Computed values

ordered Ge0.5Si0.5O2 [Cc, #9], -0.8% (001) biaxial strain by PBE -> E_strained − E_unstrained 0.590 meV/atom, mean in-plane stress (negative in compression) -0.553 GPa
HfZrNbN3 [Imm2], +1% uniaxial strain along [100] by PET-MAD-S 1.6 (machine-learned potential) -> E_strained − E_unstrained 0.820 meV/atom, uniaxial tensile stress (negative in compression) 2.322 GPa